With HSE06, we obtain for Ge on Si's site next to N on Si's site in diamond cubic Si (space group Fd-3m) (charge 0, spin 1/2, about C3v symmetry, nucleus: Si with 4 Si at 2.35 to 2.36 Å, 5.86 Å from the atom with the most spin, mean of 3 alike) (remark: sensitive to the k-mesh; the isotropic part lacks core polarization) a weakest principal silicon-29 hyperfine coupling of -16.9 MHz, a ²⁹Si hyperfine parameter A2 (principal values ordered by magnitude) of -17.5 MHz and a largest-magnitude principal component of A(²⁹Si) of -23.5 MHz.